First-principles data

GW (G₀W₀@PBEsol) gives cristobalite-type GeO2 (P4_12_12, tetragonal) (uniaxial strain ∥ [110]: -0.8%) a calculated smallest valence-to-conduction band gap at the same k-point of 6.004 eV. Experiment gives unstrained GeO2 (rutile, P42/mnm) a band gap of 4.68 eV.
DFT-HSE06 gives BaMnOsO6 (P312, trigonal) (remark: doubtful: the run may have ended in a false, metastable or unconverged electronic or spin state) a calculated energy band gap of 0.00 eV.
BEEF-vdW predicts that AgAlSnTe4 (I-4, tetragonal) has an atomic volume of 35.4 A^3/atom.
DFT-HSE06 predicts that MgMn2Zn3S2Se4 (Cm) has a maximum site-projected spin moment of 4.488 μB.
DFT-HSE06 predicts that Ir2Pb (Pnma, orthorhombic) has a calculated energy band gap of 0.00 eV.
DFT-r2SCAN gives BaZrPd2Sb2 (P-3m1, trigonal) a cell parameter a of 4.580 Å, a unit cell dimension c of 8.239 Å, a density of 7.597 g cm⁻³, an average nearest-neighbor distance ⟨dNN⟩ of 2.883 Å, a shortest Sb–neighbor distance in the first coordination shell of 2.727 Å and a longest Sb bond length in the first coordination shell of 3.510 Å.
DFT-r2SCAN predicts that CsKTeSe (P3m1, trigonal) has a hole effective mass (harmonic mean over directions) of 1.879 m_0.
DFT-PBEsol predicts that K2LiGaF6 (Fm-3m) (at 10 GPa) has an atomic volume of 11.0 A^3/atom.